DFT results

Q: What does r2SCAN+rVV10 give for single Sn atom on freestanding monolayer 1H-WS$_{2}$ with one W and three adjacent S atoms removed from the upper face (where it lands from above) (remark: this method missed its lab check)?
A: The height relative to the layer mid-plane (negative below) is 2.36 Å.